First-principles data

Q: What does r2SCAN+rVV10 give for Y2CuScTe5 [Cmc21]?
A: The volume is 26.9 Å³/atom.

Q: What does DFT-r2SCAN give for Sc5HfNi6 [Immm]?
A: The reflectance (450 nm) is 36 %, the reflectance (550 nm) is 33 %, the reflectance (633 nm) is 36 % and the reflectance (650 nm) is 38 %.